With r²SCAN, we obtain for Ti2CSb [R-3m] a nearest-neighbour Ti–C distance of 2.15 Å and a nearest-neighbour Ti–Sb distance of 2.96 Å. With r²SCAN, we obtain for GaCrS3 [C2/c] a nearest-neighbour Ga–S distance of 2.25 Å and a nearest-neighbour Cr–S distance of 2.37 Å. Calculations on K3Y2PuSe6 [C2/m] with r2SCAN+rVV10 yield a nearest-neighbour Y–Se distance of 2.88 Å, a nearest-neighbour Pu–Se distance of 2.93 Å and a nearest-neighbour K–Se distance of 3.25 Å. With r2SCAN+U, we obtain for AcNpHfO6 [P-31c] a nearest-neighbour Hf–O distance of 2.09 Å, a nearest-neighbour Np–O distance of 2.14 Å and a nearest-neighbour Ac–O distance of 2.56 Å. With r²SCAN, we obtain for Na2ZnGe [Cmcm] a nearest-neighbour Zn–Ge distance of 2.40 Å and a nearest-neighbour Na–Ge distance of 3.12 Å. Calculations on ZnMn4S8 [F-43m] with r²SCAN yield a nearest-neighbour Zn–S distance of 2.31 Å and a nearest-neighbour Mn–S distance of 2.36 Å. With r²SCAN, we obtain for Sr5Zn4Al [P4/mmm] a nearest-neighbour Sr–Zn distance of 3.35 Å and a nearest-neighbour Sr–Al distance of 3.42 Å. Calculations on PtAu2F6 [P21/c] with r2SCAN+rVV10 yield a nearest-neighbour Pt–F distance of 1.93 Å and a nearest-neighbour Au–F distance of 2.12 Å. Calculations on C4H14F6N8S2Si [P-1] with r2SCAN+rVV10 yield a nearest-neighbour N–H distance of 1.01 Å, a nearest-neighbour C–N distance of 1.31 Å, a nearest-neighbour C–S distance of 1.68 Å and a nearest-neighbour Si–F distance of 1.68 Å. With r²SCAN, we obtain for LiTmSn [P6_3mc] a nearest-neighbour Li–Sn distance of 2.68 Å and a nearest-neighbour Li–Tm distance of 3.07 Å. Calculations on BaYNiTe3 [C2/m] with r2SCAN+rVV10 yield a nearest-neighbour Ni–Te distance of 2.59 Å, a nearest-neighbour Y–Te distance of 2.99 Å and a nearest-neighbour Ba–Te distance of 3.44 Å. With r²SCAN, we obtain for Y3Pd2Ge4 [C2/m] a nearest-neighbour Pd–Ge distance of 2.42 Å, a nearest-neighbour Y–Pd distance of 3.08 Å and a nearest-neighbour Y–Ge distance of 3.12 Å. With r²SCAN, we obtain for BaPdScS3 [Cmcm] a nearest-neighbour Pd–S distance of 2.35 Å, a nearest-neighbour Sc–S distance of 2.65 Å and a nearest-neighbour Ba–S distance of 3.13 Å. Calculations on CsAsSe3 [P2_1] with r2SCAN+rVV10 yield a nearest-neighbour As–Se distance of 2.28 Å, a smallest selenium–selenium separation d_min of 2.33 Å and a nearest-neighbour Cs–Se distance of 3.61 Å. Calculations on Ca4Cu3In [Pmm2] with r²SCAN yield a smallest copper–copper separation d_min of 2.49 Å, a nearest-neighbour Cu–In distance of 2.67 Å, a nearest-neighbour Ca–Cu distance of 2.96 Å and a nearest-neighbour Ca–In distance of 3.19 Å. Calculations on ScRe2O6 [P21/c] with r²SCAN yield a nearest-neighbour Re–O distance of 1.94 Å and a nearest-neighbour Sc–O distance of 2.10 Å.